Calculated properties

Task: estimate the r2SCAN+rVV10 result for Ba1 Pt1 S2 (Cmcm).
Answer: size of the S NMR quadrupolar coupling C$_{Q}$ 22.9 MHz and highest nuclear quadrupole resonance frequency of sulfur 11.5 MHz

Q: What does DFT-r2SCAN give for C1 Mn6 N1 Sn2 (P4/mmm)?
A: The size of the N NMR quadrupolar coupling C$_{Q}$ is 0.375 MHz and the highest nuclear quadrupole resonance frequency of nitrogen is 0.281 MHz.